| Compound | Space group | Method | Formation energy [eV per atom] |
|---|---|---|---|
| MnGa2Si3 | Pbcn | r²SCAN | 0.02 |
| Ir₂SiO₆ | P4̄2₁m | r²SCAN | -1.55 |
| Nb₂Fe | P4₂/mnm | GGA-PBEsol | -0.05 |
| ZrMnAu₂ | P6₃/mmc | r²SCAN | -0.44 |
| Mn₂Co₁₂P₇ | P2₁/m | r²SCAN | -0.51 |
| Ti6CuGa | P4/mmm | r²SCAN | -0.20 |
| GaSn₂Sb | I4̄2m | r2SCAN+rVV10 | -0.08 |
| Cu₅AlO₄ | R3̄m | r²SCAN | -1.14 |